HSE06 with spin-orbit coupling gives enargite-type Cu3PS4 a theoretical energy gap of 2.25 eV.
DFT-r2SCAN gives Cr5Al2C3 (space group R-3m) a maximum local moment m_max of 1.64 μB, a spontaneous magnetization of 0.00 T, a Fermi-level spin polarization magnitude of 0.00 % and an energy by which FM order is favored over the best competing order of -63 meV per magnetic atom.
DFT-r2SCAN predicts that the (10-14) facet of AlCdSbTe (space group #160) has a surface formation energy of 0.58 J/m2.
DFT-r2SCAN predicts that the (001) surface of TaSiAs (space group P4/nmm) has a surface formation energy of 0.93 J/m2.
DFT-r2SCAN gives CaPbTi2O6 (space group Pmn21) a net magnetic moment μ of 0.00 Bohr magnetons per atom.
DFT-r2SCAN gives Al9GdNi3 (space group #155) a net magnetic moment μ of 0.00 Bohr magnetons per atom.
DFT-r2SCAN predicts that CaH2 (space group #225) has an E_f of -0.65 eV/atom. When CaH2 (Pnma) is measured, the formation enthalpy is -186.2 kJ/mol (298 K).
r²SCANh predicts that CdMnTe2 (space group #160) has a maximum local moment m_max of 4.49 μB, a spontaneous magnetization of 0.00 T and an energy by which FM order is favored over the best competing order of -31 meV per magnetic atom.